Computed values

Q: What does Stillinger-Weber (force field) give for HgZnS2 (No. 156) (remark: without LO-TO splitting)?
A: The top zone-centre optical mode is 449 1/cm.

Q: What does PET-OMat-S (machine-learned potential) give for ScTiAl2O6 (P-3m1) (remark: without LO-TO splitting)?
A: The top zone-centre optical mode is 796 1/cm.

Task: estimate the CHGNet 0.3.0 (machine-learned potential) result for InGaPSb (No. 25) (remark: doubtful: it relaxed to a cell whose proportions differ from the given one's by over 8%; without LO-TO splitting).
Answer: top zone-centre optical mode 213 1/cm

Q: What does GFN1-xTB (tight binding) give for a sheet of PtSe2 (biaxial in-plane strain ε = +1.5%) (remark: without LO-TO splitting)?
A: The top zone-centre optical mode is 215 1/cm.